When Zr substituting for La (Zr$_{La}$) in KLaO$_6$Ti$_2$ (space group Imm2, #44) (on 1 of 4 sublattice sites) is calculated with HSE06 (remark: doubtful), the net spin magnetic moment per cell is 0.000 μ_B and the maximum local spin moment is 0.000 μ_B. We ran r2SCAN on a neutral vacant F site (Va$_{F}$) in FLi$_2$O$_2$Rh (space group P$\bar{3}$m1, #164) (simulation box of 54 atoms) and found that its net spin magnetic moment per cell is 1 μ_B and its maximum local spin moment is 0.104 μ_B. We ran r2SCAN+rVV10 on a neutral vacant F site (Va$_{F}$) in cubic perovskite F$_3$KV (simulation box of 40 atoms) (remark: not the ground state) and found that its net spin magnetic moment per cell is 25 μ_B and its maximum local spin moment is 2.462 μ_B. When a neutral vacant Cl site (Va$_{Cl}$) in a sheet of Cl$_3$Co (simulation box of 32 atoms) is calculated with HSE06, the net spin magnetic moment per cell is 3 μ_B and the maximum local spin moment is 2.603 μ_B. We ran HSE06 on a neutral vacant In site (Va$_{In}$) (next to 3 P and 1 Sb) in ordered InP$_{0.5}$As$_{0.25}$Sb$_{0.25}$ (space group P3m1, #156) (simulation box of 32 atoms) (remark: doubtful) and found that its net spin magnetic moment per cell is 0.500 μ_B and its maximum local spin moment is 0.222 μ_B. We ran SOGGA on the neutral Cl self-interstitial (Cl$_{i}$) in Cl$_5$Fr$_2$MoO (space group I4mm, #107) (simulation box of 36 atoms) (remark: doubtful: the moment doesn't fit the electron count, so bands are partly filled on this k-mesh) and found that its net spin magnetic moment per cell is 3.28 μ_B and its maximum local spin moment is 0.690 μ_B. We ran r2SCAN+rVV10 on neutral antisite Mo on the S sublattice (Mo$_{S}$) (site 2 of 3) in Mo$_3$S$_6$Se$_2$V (space group P$\bar{6}$m2, #187) (simulation box of 36 atoms) and found that its net spin magnetic moment per cell is 4.914 μ_B and its maximum local spin moment is 1.940 μ_B. We ran PBEsol on Zr substituting for Cu (Zr$_{Cu}$) in stannite CdCu$_2$SiTe$_4$ (space group I$\bar{4}$2m, #121) (on 1 of 8 sublattice sites) (remark: doubtful) and found that its net spin magnetic moment per cell is 0.407 μ_B and its maximum local spin moment is 0.179 μ_B. We ran r2SCAN+D3(BJ)-ATM on a neutral vacant Se site (Va$_{Se}$) (site 3 of 7) in ordered HfS$_{0.25}$Se$_{1.75}$ (space group Pm, #6) (simulation box of 24 atoms) (remark: doubtful: the moment doesn't fit the electron count, so bands are partly filled on this k-mesh) and found that its net spin magnetic moment per cell is 1.685 μ_B and its maximum local spin moment is 0.208 μ_B. We ran r2SCAN on Pd substituting for Be in orthorhombic BeSiN2 (space group Pna21) (1 in 8) and found that its net spin magnetic moment per cell is 2 μ_B and its maximum local spin moment is 0.976 μ_B. When a neutral H interstitial in MgCdSSe (space group P3m1) (48-atom cell) is calculated with AM05 (remark: doubtful: the moment doesn't fit the electron count, so bands are partly filled on this k-mesh), the net spin magnetic moment per cell is 0.778 μ_B and the maximum local spin moment is 0.192 μ_B. When Se substituting for S in RbCrS2O8 (space group P-3) (1 in 6) is calculated with PBEsol+U, the net spin magnetic moment per cell is 9 μ_B and the maximum local spin moment is 2.893 μ_B. We ran PBEsol on Ba substituting for Rb (Ba$_{Rb}$) (next to 3 Bi and 6 K) in BiK$_4$Rb$_2$Sb (space group P$\bar{6}$m2, #187) (on 1 of 6 sublattice sites) (remark: doubtful: the moment doesn't fit the electron count, so bands are partly filled on this k-mesh) and found that its net spin magnetic moment per cell is 0.750 μ_B and its maximum local spin moment is 0.033 μ_B. We ran PBEsol on Ge substituting for Al (Ge$_{Al}$) (site 2 of 2) in Al$_2$AsB$_4$N$_5$ (space group R3, #146) (on 1 of 8 sublattice sites) (remark: doubtful: the moment doesn't fit the electron count, so bands are partly filled on this k-mesh) and found that its net spin magnetic moment per cell is 0.558 μ_B and its maximum local spin moment is 0.023 μ_B. We ran PBEsol on vanadium substituting for Cd in cinnabar-type CdTe (on 1 of 12 sublattice sites) and found that its net spin magnetic moment per cell is 3 μ_B and its maximum local spin moment is 2.554 μ_B. When Si substituting for Sb (Si$_{Sb}$) in FePtSb$_2$Ti$_2$ (space group Fdd2, #43) (on 1 of 8 sublattice sites) is calculated with PBEsol (remark: doubtful: the moment doesn't fit the electron count, so bands are partly filled on this k-mesh), the net spin magnetic moment per cell is 0.821 μ_B and the maximum local spin moment is 0.335 μ_B.